Q: What does PBEsol give for VNiAs2 (Pmn21) (uniaxial [100] strain of +0.8%)?
A: The lattice parameter a is 3.394 Å, the unit-cell edge length b is 5.525 Å, the unit-cell parameter c is 6.132 Å, the density ρ is 7.494 g/cm3, the avg. NN distance r_NN is 2.394 Å and the shortest Ni–X distance (X in the first shell) is 2.402 Å.

Q: What does GLLB-SC give for ordered In0.8Al0.2P (Imm2) (external pressure of 8 GPa)?
A: The hole conductivity effective mass (directional harmonic mean) is 0.271 mₑ.

Q: What does PBE give for Co2Cu2AlGaAs2 (Pm)?
A: The average volume per atom is 14.1 Å^3/atom.

Task: estimate the PBEsol result for zinc-blende gallium nitride.
Answer: computed minimum direct energy gap 1.702 eV
In experiments on it, the band gap is 3.3 eV (zincblende, 0 K, direct).

Q: What does HSE06@PBE give for zinc-blende beryllium sulfide (F-43m)?
A: The computed minimum direct energy gap is 6.825 eV.

Task: estimate the PET-OMat-S (machine-learned potential) result for Nb2WCrN4 (Amm2).
Answer: formation energy per atom -0.76 eV per atom

Q: What does PET-OMat-S (machine-learned potential) give for spinel Y2CdSe4?
A: The polycrystalline longitudinal sound velocity is 3.914 km/s, the transverse elastic wave velocity in the polycrystal is 1.904 km/s and the elastic Debye temperature θ_D is 206.4 K.

Task: estimate the r2SCAN result for Co2PBr (P-6m2).
Answer: average v_F 2.143 10⁵ m/s

Q: What does SCAN give for MnCrTl2Cl6 (P4/mmm)?
A: The magnetization M is 0.90 μB/atom.

Task: estimate the PBE+D3(BJ) result for phosphorus (P) (Cmce).
Answer: lattice parameter a 3.328 Å, unit-cell edge length b 10.19 Å, unit-cell parameter c 4.160 Å, density ρ 2.917 g/cm3, avg. NN distance r_NN 2.231 Å and shortest P–X distance (X in the first shell) 2.231 Å
Measurements on it find a = 3.32 Å (oC8, on the paper's own axes) and a density of 2.7 g/cm³ (black phosphorus, approximate).

Q: What does PBE give for Sc4YN5 (C2/m) (-4.5% biaxial strain parallel to (010))?
A: The elastic strain energy is 72.65 meV per atom and the average of the two in-plane principal stresses (tension taken as positive) is -22.43 GPa.

Task: estimate the PW91 result for Si5GeP8 (Pm).
Answer: near-Fermi-level density of states (DOS, window half-width ≈ 0.4 eV) 0.133 states/eV per atom

Task: estimate the PET-OMAD-S (machine-learned potential) result for CuPd2Li (Fm-3m) (lattice parameters set to LiPd2Ge values).
Answer: lowest optical phonon frequency at Γ (imaginary shown as negative) 130.8 cm⁻¹

Task: estimate the PBEsol result for Ti2LaLiO6 (I-42m) (remark: doubtful).
Answer: hole conductivity effective mass (directional harmonic mean) 2.283 mₑ

Task: estimate the RPBE result for Rh2O3(II)-type gallium oxide.
Answer: computed bandgap 2.67 eV
When Ga2O3 (C2/m) is measured, the band gap is 4.9 eV (bulk).

Q: What does PET-OMat-S (machine-learned potential) give for marcasite-type iron diselenide (uniaxial [010] strain of -1.2%)?
A: The elastic strain energy is 2.044 meV per atom and the longitudinal stress in uniaxial tension (+) or compression (−) is -3.341 GPa.

Task: estimate the PET-OMAD-S (machine-learned potential) result for B1 magnesium sulfide (+2% biaxial strain parallel to (001)).
Answer: elastic strain energy 6.331 meV per atom and average of the two in-plane principal stresses (tension taken as positive) 2.779 GPa

Q: What does PET-OMat-S (machine-learned potential) give for Ni2BaAs2 (C2/m) (-0.8% biaxial strain parallel to (001))?
A: The average volume per atom is 20.2 Å^3/atom.

Task: estimate the GW (G₀W₀@PBE) result for c-silicon.
Answer: computed bandgap 1.17 eV
Experimentally, Si (Fd-3m) has a band gap of 1.12 eV (cubic, 298 K).

Task: estimate the r2SCAN result for ordered In0.75Al0.25N (Cm) (-1.5% biaxial strain parallel to (001)).
Answer: computed bandgap 0.76 eV

Task: estimate the HSE06@PBE result for Sn2LaNaO6 (P4/mmm) (external pressure of 12 GPa).
Answer: computed bandgap 3.85 eV

Q: What does HSE06 give for a two-dimensional crystal of boron nitride (BN) (biaxially strained in plane by +1%)?
A: The ionization potential is 6.67 eV.

Q: What does PBE give for NiYGe3 (Cmmm) (lattice parameters set to YNiSi3 values) (remark: doubtful)?
A: The near-Fermi-level density of states (DOS, window half-width ≈ 0.2 eV) is 0.253 states/eV per atom.

Q: What does PBE+D3(BJ) give for zirconium diselenide (ZrSe2) (P-3m1) (remark: without LO-TO splitting)?
A: The highest optical phonon frequency at Γ is 250 cm⁻¹.

Q: What does rev-vdW-DF2 give for VMo3S7Se (P3m1) (-1.5% biaxial strain parallel to (0001))?
A: The near-Fermi-level density of states (DOS, window half-width ≈ 0.4 eV) is 0.204 states/eV per atom, the spin polarization around the Fermi energy is -9.89 %, the largest atomic spin magnetic moment is 0.608 μ_B, the elastic strain energy is 6.771 meV per atom and the average of the two in-plane principal stresses (tension taken as positive) is -3.989 GPa.

Q: What does PBE give for Al4P2AsSb (P-42m) (remark: doubtful)?
A: The static dielectric constant ε_0 is 11.8.

Task: estimate the PBE result for SnPb (R-3m).
Answer: formation energy per atom 0.04 eV per atom

Q: What does PBEsol give for AlNi2Co (R-3m)?
A: The near-Fermi-level density of states (DOS, window half-width ≈ 0.2 eV) is 0.946 states/eV per atom, the average v_F is 2.941 10⁵ m/s, the spin polarization around the Fermi energy is -43.77 % and the largest atomic spin magnetic moment is 1.638 μ_B.

Q: What does GFN1-xTB (tight binding) give for In2Ga2AlP5 (Cm) (+2% biaxial strain in the (010) plane)?
A: The elastic strain energy is 7.739 meV per atom and the average of the two in-plane principal stresses (tension taken as positive) is 2.605 GPa.

Q: What does r2SCAN give for Ti3N2O3 (Cm)?
A: The average volume per atom is 11.4 Å^3/atom.

Task: estimate the PBEsol result for NbVO4 (Cmmm).
Answer: first-shell Nb bond distance (max.) 2.004 Å

Task: estimate the PBE result for ordered Hf0.25Zr0.75O2 (P-4m2) ((001)-plane biaxial strain: +1.6%, cell clamped out of plane) (remark: doubtful).
Answer: hole conductivity effective mass (directional harmonic mean) 1.464 mₑ